## Mn23C6 [Fm-3m]
r²SCAN results
theoretical density: 7.34 g cm⁻³
decomposition energy (negative if stable): 94 meV per atom
cohesive energy: 4.12 eV atom⁻¹
total density of states (TDOS) at EF: 0.38 per eV per atom
lab value: density 7.478 g/cm³ (X-ray)

## Mg3NiO4 [R-3m, rhombohedral]
r2SCAN+U results
theoretical density: 4.39 g cm⁻³
decomposition energy (negative if stable): 12 meV per atom

## LiRh [P-6m2, hexagonal]
r²SCAN results
theoretical density: 6.93 g cm⁻³
decomposition energy (negative if stable): -2 meV per atom
total density of states (TDOS) at EF: 0.54 per eV per atom

## Ba3SrN2F2 [R3m, rhombohedral]
r²SCAN results
theoretical density: 5.37 g cm⁻³
decomposition energy (negative if stable): 8 meV per atom
cohesive energy: 4.39 eV atom⁻¹

## MoZn7 [Fm-3m, cubic]
r²SCAN results
theoretical density: 8.04 g cm⁻³
decomposition energy (negative if stable): 23 meV per atom
cohesive energy: 2.01 eV atom⁻¹
total density of states (TDOS) at EF: 0.27 per eV per atom

## Janus SnSeS [P3m1, trigonal]
r2SCAN+rVV10 results
theoretical density: 5.15 g cm⁻³
decomposition energy (negative if stable): 14 meV per atom
cohesive energy: 3.55 eV atom⁻¹

## AgZn2AlTe4 [I-42m, tetragonal]
r²SCAN results
theoretical density: 5.44 g cm⁻³
decomposition energy (negative if stable): 5 meV per atom
cohesive energy: 2.81 eV atom⁻¹

## Gd3CuO6 [R-3, rhombohedral]
r2SCAN+U results
theoretical density: 7.52 g cm⁻³
decomposition energy (negative if stable): 106 meV per atom

## Pb3TiO5 [Pmmn, orthorhombic]
r2SCAN+rVV10 results
theoretical density: 8.62 g cm⁻³
decomposition energy (negative if stable): 13 meV per atom
cohesive energy: 5.16 eV atom⁻¹

## ordered Mg0.5Cd0.5Te [P-4m2, tetragonal]
r2SCAN+rVV10 results
theoretical density: 4.79 g cm⁻³
decomposition energy (negative if stable): 3 meV per atom
cohesive energy: 2.81 eV atom⁻¹

## Cu2HgGeSe2S2 [C2, monoclinic]
r²SCAN results
theoretical density: 6.01 g cm⁻³
decomposition energy (negative if stable): 19 meV per atom
cohesive energy: 3.22 eV atom⁻¹

## Mg3Ga2Se6 [R3]
r²SCAN results
theoretical density: 3.90 g cm⁻³
decomposition energy (negative if stable): 44 meV per atom
cohesive energy: 3.45 eV atom⁻¹

## LiVN2 [Pna21, orthorhombic]
r²SCAN results
theoretical density: 3.19 g cm⁻³
decomposition energy (negative if stable): -1 meV per atom
cohesive energy: 4.97 eV atom⁻¹

## gallium(III) phosphide (GaP)
r²SCAN results
theoretical density: 4.13 g cm⁻³
decomposition energy (negative if stable): -459 meV per atom
cohesive energy: 3.64 eV atom⁻¹
lab value: density 4.138 g/cm³ (zinc blende), cohesive energy 711 kJ/mol

## lithium ruthenate (Li2RuO3) [P21/m, monoclinic]
r²SCAN results
theoretical density: 5.21 g cm⁻³
decomposition energy (negative if stable): -12 meV per atom
cohesive energy: 4.71 eV atom⁻¹
total density of states (TDOS) at EF: 0.04 per eV per atom

## BiInO3 [Pna21]
r²SCAN results
theoretical density: 8.73 g cm⁻³
cohesive energy: 4.18 eV atom⁻¹